DFT results

We ran PBEsol on HfZrO₄ [Pc] and found that its calculated smallest direct gap is 4.146 eV. When Ti₇C₃N₄ [R3m] is calculated with PET-MAD-S 1.6 (machine-learned potential), the V/N is 9.8 Å3/atom. We ran PBE on CuZr [R3̄m] and found that its formation enthalpy is 0.16 eV/atom. When GaAlAsSb [P3m1] is calculated with PBE, the lowest zone-center optical phonon frequency (negative if imaginary) is 49.02 cm^-1. When MgSnAs₂ [R3m] is calculated with r2SCAN (remark: doubtful), the density of states within about 0.2 eV of the Fermi energy is 0.035 states/eV per atom. When TiPt2CoSi4 [Pm] is calculated with MACE-MPA-0 (machine-learned potential), the shear modulus (VRH average) is 61.64 GPa, the Young's modulus E in the Hill approximation is 164.4 GPa, the Hill-averaged Poisson ratio is 0.333, the longitudinal sound speed in the polycrystalline material is 5.312 km s⁻¹, the shear sound speed (polycrystalline) is 2.656 km s⁻¹ and the Debye temperature derived from elastic moduli is 364.0 K. When TaNbMo₃Mn [R3m] is calculated with MACE-MPA-0 (machine-learned potential), the formation enthalpy is -0.01 eV/atom. When SrPt2As2 [P4/nmm] (-0.8% biaxial strain in the (100) plane) is calculated with WC, the calculated energy band gap is 0.00 eV. Experimentally, unstrained SrPt2As2 (CaBe2Ge2 type, P4/nmm) has a band gap of 0 eV (a metal, no gap).